DFT results

When Ge3PO4F3 in P1 is calculated with hybrid DFT (HSE06), the incompressibility is 9 GPa.
When HfTa₃C₂ in C2/m is calculated with rev-vdW-DF2, the density of states within about 0.4 eV of the Fermi energy is 0.506 states/eV per atom.
When NbCrGaC in P6₃mc is calculated with DFT (r2SCAN), the incompressibility is 186 GPa.
When V₄ZnAlC₂(112̄0) surface in P6̄m2 (5.8 Å film) is calculated with DFT (r2SCAN), the E_surf is 2.86 J/m2.
When Pb₂Ca₂SbBiS in I4mm is calculated with DFT (r2SCAN), the effective mass of electrons is 0.26 m₀.
When Ru₄Ir₄Ni in I4/mmm is calculated with DFT (PBEsol), the C33 is 565.3 GPa, the C44 is 256.4 GPa, the Poisson's ratio νH in the Hill approximation is 0.245, the polycrystalline longitudinal sound velocity is 6.096 km s⁻¹, the aggregate shear-wave velocity VS is 3.540 km s⁻¹ and the θD from the mean sound velocity is 492.6 K.
We ran vdW-DF-C09 on a V_Cu⁰ center (site 7 of 7) in RhAuCu₁₄ in Amm2 (48-atom cell) and found that its density of states within about 0.4 eV of the Fermi energy is 0.391 states/eV per atom.
We ran DFT (r2SCAN) on Fe₂Al in I4₁/amd (remark: doubtful: the cell is unstable against strain in DFT) and found that its C11 is 153.3 GPa, its C12 is 166.1 GPa, its C13 is 128.3 GPa, its C33 is 174.2 GPa and its C44 is 107.8 GPa.
We ran evGW0@r2SCAN on HfSiC2 in Pmc21 and found that its computed band gap is 0.74 eV.
We ran DFT (r2SCAN) on LaY₄P₅(010) surface in Immm (11.4 Å film) and found that its E_surf is 0.74 J/m2.
When a V_Te⁰ center (next to 6 In) in In₂GeSTe₂ in P3m1 (24-atom cell, from the pure elements) is calculated with r2SCAN+SOC, the energy of formation is 0.92 eV.
We ran WC on Pd₇Cu₄In(001) surface in P1̄ (6.6 Å film) (remark: doubtful) and found that its work function φ is 5.04 eV.